{"compound": "La-substituted Ti site in an a-Al₂O₃ stack with TiN(001) electrodes on both sides and 5.2 more O per square nanometre", "system": "interface 1, 1.4 Å from the electrode's outermost plane, site bonded to 5 N and 1 O, 8.6×10¹³ /cm²", "method": "LAK", "remark": "one site in one model; the defect moves or rebonds away from this site", "Bader charge of the La atom [e]": 2.12}